LaPtIn4Ga2 (P4/mmm, #123), -3% biaxial strain in the (001) plane by DFT (r2SCAN) → lattice constant a 4.454 Å, lattice constant c 8.956 Å, density 8.717 g/cm³, mean distance to the nearest neighbour 2.738 Å, shortest distance from Ga to its first shell of neighbours 2.410 Å, longest distance from Ga to its first shell of neighbours 2.410 Å